Simulation summary

| Crystal | Symmetry | System | Theory | Remark | Result |
|---|---|---|---|---|---|
| alpha-Al2O3 | R-3c | C on Al's site next to Mg on Al's site, in its lowest form at each charge | hybrid DFT (HSE06) | the supercell may bias an open shell's anisotropy; not checked against measurements | change in formation energy at a hydrostatic volume change of -1.5% (charge +1, Fermi level at the valence band top) 161 meV; change in formation energy at a hydrostatic volume change of +1.5% (charge +1, Fermi level at the valence band top) -171 meV; change in formation energy at -2% biaxial strain in the (001) plane (charge +1, Fermi level at the valence band top) 112 meV; change in formation energy at +2% biaxial strain in the (001) plane (charge +1, Fermi level at the valence band top) -17 meV; change in formation energy at -1% strain under uniaxial stress along [100] in the most favourable orientation (charge +1, Fermi level at the valence band top) 5 meV; change in formation energy at +1% strain under uniaxial stress along [100] in the most favourable orientation (charge +1, Fermi level at the valence band top) -17 meV |
| N interstitial near the SiO2/Si3N4 interface | - | amorphous SiO2 layer, 1.2 Å away from interface 1, bonded to 1 nitrogen when the charge is +3 and to 3 silicon when it is -3 | hybrid DFT (HSE06) | one site in one model; includes a wider rearrangement of the stack; the defect moves or rebonds away from this site; not converged with the cell's size; its depth differs with its charge; this method missed its lab check | transition level above valence band of amorphous Si3N4 (-1/-3) 2.75 eV; transition level below conduction band of amorphous Si3N4 (-1/-3) 1.69 eV; transition level above valence band of amorphous SiO2 (-1/-3) 5.17 eV; transition level below conduction band of amorphous SiO2 (-1/-3) 2.31 eV |
| Nb_6 cluster on graphene | - | most favorable adsorption geometry found, cluster unreacted with the surface | r²SCAN+rVV10 | this method missed its lab check | binding energy per atom against isolated adatoms (positive if bound) 2.97 eV; energy per atom relative to the bulk metal 2.49 eV; binding energy per atom against free atoms (positive if bound) 4.27 eV; energy to split into adsorbed clusters of 4 and 2 atoms 5.54 eV; energy to split into adsorbed clusters of 3 and 3 atoms 4.71 eV |
| amorphous oxide of In and Zn in the atomic ratio 1:3 | - | O atom (bonded to 1 In and 3 Zn at 1.93 to 2.26 Å), undefected host, quenched structure no. 5 | DFT (r2SCAN) | such values missed their lab check; a learned potential made the glass | quadrupole coupling C_Q of ¹⁷O -2.09 MHz; field-gradient asymmetry η 0.58 |
| V_O–NH complex near the HfO2/Si(001) interface | - | interface 1 (upper Si(001) against HfO2) + 0.3 Å into a-HfO2 | hybrid DFT (HSE06) | one site in one model; one charge is only metastable; the passivant doesn't stay bonded at the defect; this method missed its lab check | transition level above valence band of Si (0/-2) 1.55 eV |
| HfSiO4 | I41/amd | vanadium (V, which isn't a vacancy) on Hf's site, charge 0, spin 1/2, about D2d symmetry, nucleus: Hf with 8 O at 2.11 to 2.27 Å, 3.58 Å from the atom with the most spin, mean of 4 alike | r²SCAN on HSE06 geometries | - | net spin on the atom (in its Voronoi cell) 0.000 electrons |
| a single W adatom on Mg(0001) | - | - | transition-state theory on RPBE with r²SCAN+rVV10's prefactor | the same calculation in r2SCAN+rVV10 missed its lab check on barriers; the adatom is metastable, as it's lower once it enters or rearranges the surface; only a scale, as the barrier is under 3 kT | rate per path of hopping in the easiest direction (25 °C) 8.4e+10 s⁻¹; rate per path of hopping in the easiest direction (100 °C) 1.5e+11 s⁻¹; rate per path of hopping in the easiest direction (250 °C) 2.7e+11 s⁻¹; rate per path of hopping in the easiest direction (400 °C) 3.8e+11 s⁻¹ |
| monoclinic ZrO2 | P21/c | Al on Zr's site next to Cl on O's site, charge -1, spin 1/2, on the O site with 3 Zr at a mean 2.09 Å, about C1 symmetry, nucleus: Zr with 6 O at 2.11 to 2.29 Å and 1 Cl at 2.52 Å, with the most spin | r²SCAN on HSE06 geometries | hardly checked against measurements for such a metal; the orbital term is left out, and may be large; the isotropic part lacks core polarization; in a test radical the isotropic part was over 25% off the all-electron value | axial ⁹¹Zr hyperfine coupling b (A∥ = a + 2b) -8.83 MHz |
| single cesium atom on free-standing graphene with a divacancy whose 4 rim atoms alternate N, O, N, ... | - | - | rev-vdW-DF2 on r²SCAN+rVV10 geometries | the same calculation in r2SCAN+rVV10 missed its lab check | binding energy (at its deepest site, against the free atom, positive if bound) 2.48 eV; energy relative to the free atom (at the transition state for passing through) 3.61 eV; energy relative to an adatom on the pristine sheet (at its deepest site) -0.95 eV; energy relative to an adatom on the pristine sheet (at the transition state for passing through) 5.15 eV |
| CoSi2 | Fm-3m, #225 | vanadium interstitial next to the Co vacancy, in a hole beside the vacant site | LAK + defect scattering theory | not checked against measurements | residual resistivity in the dilute limit 21.2 μΩ cm per at.% |
| gaseous C3H8 | - | name: propane | binary-encounter-Bethe (BEB) theory on G0W0 levels//ωB97X-D3(BJ) | not checked against measurements | electron-impact ionization rate coefficient (Maxwellian electrons, kT = 2 eV) 1e-16 m³/s; electron-impact ionization rate coefficient (Maxwellian electrons, kT = 3 eV) 1.2e-15 m³/s; electron-impact ionization rate coefficient (Maxwellian electrons, kT = 5 eV) 9.8e-15 m³/s; electron-impact ionization rate coefficient (Maxwellian electrons, kT = 10 eV) 5.9e-14 m³/s |
| heavily Si-doped InAlP2 (P-4m2) with 3.12% substitution on the In sublattice (3.4×10²⁰ cm⁻³) | - | ordered alloy, neutral dopants in a periodic supercell, undoped r2SCAN lattice parameters, without SOC | LAK on r²SCAN geometries | not checked against measurements; the sampled k-points may miss some valleys | Fermi level above the conduction band edge (undoped host with as many electrons in jellium) 0.171 eV |
| acid hydrolysis of the Ti–N bond by aqueous H3O⁺ in the Ti(OH)3-NHTi(OH)3 cluster model of an oxidized titanium nitride surface | - | reactants plus 3 explicit H2O, etchant conc. 1 M, hydrolysis route | PBE0-D3(BJ)/SMD//B3LYP-D4 | this method missed its lab check; includes the metal's uptake of water; the metal may hold too few waters; forms with a further bridge, which can be much lower, were left out | Gibbs energy of the reactant complex relative to the separated reactants (25 °C) -31.3 kJ/mol; Gibbs energy of the product complex relative to the separated reactants (25 °C) -87.9 kJ/mol |
| Si3N4/Al0.25Ga0.75N (polar faces) | - | interstitial H (charge +1; 3.9 Å into the Al0.25Ga0.75N from the interface at the metal face (0001) of Al0.25Ga0.75N; nearest its centre are H at 0.0 Å, N at 1.0 Å and Ga at 2.0 Å) in a stack | PBEsol on HSE06 geometries | atoms' shifts narrowly missed their lab check; one small model of the interface | initial-state N 1s binding-energy shift caused by the defect (one atom 1.0 Å from the defect's centre) 0.75 eV; initial-state Ga 2p binding-energy shift caused by the defect (one atom 2.0 Å from the defect's centre) 1.37 eV; initial-state Ga 2p binding-energy shift caused by the defect (one atom 2.2 Å from the defect's centre) 0.39 eV; initial-state Ga 2p binding-energy shift caused by the defect (one atom 2.4 Å from the defect's centre) 0.40 eV; initial-state N 1s binding-energy shift caused by the defect (one atom 2.4 Å from the defect's centre) 0.75 eV; initial-state Ga 2p binding-energy shift caused by the defect (one atom 2.6 Å from the defect's centre) 0.47 eV |
| bare cobalt (0001) substrate | - | band of the symmetric Co-Cl stretch of Cl bonded to three Co (mixed with the motion of the slab's own bonds; one mode per cell) at the reacting site after the step MoOCl4 → MoOCl3* + Cl*, A_cell = 0.8 nm² | DFT (PBEsol) | not checked against measurements; the product may have lower forms | infrared intensity (per cell, field normal to the surface) 1.8 km/mol |
| TaC | Fm-3m | interstitial Be | optB86b-vdW on r²SCAN geometries | not checked against measurements | solution energy (against bulk Be) 3.48 eV |